When a regular Si-Si bond with added F near the interface of SiO2 on Si(001) (0.2 Å deep in a-SiO₂, measured from interface 2) is calculated with DFT-HSE06 (remark: one site in one model; shallow levels aren't counted; the passivant doesn't stay bonded at the defect), the charge state of lowest formation energy with EF at the silicon valence band edge is 1 e and the equilibrium charge state at EF = EC in Si is -1 e.